DFT results

[GGA-PBEsol] Cd2Zn3Hg3S2Te6 (space group No. 5): formation energy referenced to the Pmm2 phases of CdHg3STe3 and CdZn3STe3 = 2.273 meV per atom